DFT results

gaseous [Sn(NH2)2]2 by PBE0-D3(BJ) → permanent dipole moment 0.66 D, orbital energy of the HOMO -5.71 eV, calculated HOMO/LUMO gap, ΔEH-L 4.73 eV, zero point energy 272.7 kJ/mol, S°(298 K) 429 J/(mol K), harmonic wavenumber of the most intense infrared absorption 396 cm-1